First-principles data

Q: What does r²SCAN give for B1 Mn6 Si2 (space group #189)?
A: The modulus of rigidity is 104 GPa and the modulus of elasticity is 247 GPa.

Q: What does r²SCAN give for CaGeO3 perovskite (space group #62)?
A: The theoretical density is 5.15 g cm⁻³, the energy relative to the most stable decomposition products is 65 meV atom⁻¹ and the cohesive energy is 5.37 eV/atom.
Experiment gives CaGeO3 (Pnma) a density of 5.17 g/cm³ (perovskite).

Q: What does r²SCAN give for a (1 1 0) slab of Mo4 Si3 Ta1 (space group #140)?
A: The surface energy per unit area is 2.4 J/m2.

Q: What does r²SCAN give for Mo1 Ni1 P3 W1 (space group #12)?
A: The theoretical density is 8.53 g cm⁻³, the energy relative to the most stable decomposition products is 65 meV atom⁻¹, the cohesive energy is 5.24 eV/atom and the total DOS at the Fermi energy is 0.41 per eV per atom.

Task: estimate the the study of a defect in DD-RSH-CAM (with r²SCAN's lattice and size correction) result for a fluorine interstitial (F_i) in As4 Cd1 Mg1 Si2 (space group #82).
Answer: DD-RSH-CAM donor ionization energy 1.32 eV, acceptor charge transition level (CTL) of the defect above EV in DD-RSH-CAM 0.61 eV and distance of the deepest charge transition level from the closer band edge, calculated with DD-RSH-CAM 0.61 eV

Task: estimate the HSE result for Br3 Pb1 Rb1 (space group #63).
Answer: calculated electronic band gap 3.5 eV

Q: What does r²SCAN give for N5 Sc1 Ti4 (space group #87)?
A: The formation energy per atom is -2.0 eV/atom.

Task: estimate the r²SCANh result for Ca16TiSn15O48 (space group P-1).
Answer: formation energy per atom -2.6 eV/atom